DFT results

rutile-type iridium oxide, ε = +2% along [110], all other strain components zero; r²SCAN; DOS within ~0.2 eV of EF: 0.495 states/eV per atom; Drude ħω_p (rms average over x, y and z): 3.774 eV; orientation-averaged ρλ product: 12.42 10⁻¹⁶ Ω m²; strain energy: 6.746 meV per atom; uniaxial tensile stress (negative in compression): 9.859 GPa
La6Pb3O2 (space group I4/mmm); r²SCAN; E_f: -1.65 eV/atom
Al₂Ga₂NP₂Sb (space group Pmm2); r²SCAN (remark: without LO-TO splitting); top zone-centre optical mode: 531 1/cm
In2Te5 (space group I4/m); GGA-PBEsol (remark: doubtful); ε(0): 24.5
beta-tungsten, (110)-plane biaxial strain: +1.2%; HSE; DOS within ~0.2 eV of EF: 0.261 states/eV per atom; strain energy: 7.454 meV per atom; mean in-plane normal stress in the tension-positive convention: 6.194 GPa
GeTi₂ (space group I4/mcm); PET-OMat-S (machine-learned potential); E_f: -0.56 eV/atom
Hf₂N₃Y (space group P3̄m1); r²SCAN; cell volume per atom: 12.4 A^3/atom
InSn (space group P4/mmm); PBEsol+D3(BJ)-ATM; cell volume per atom: 25.0 A^3/atom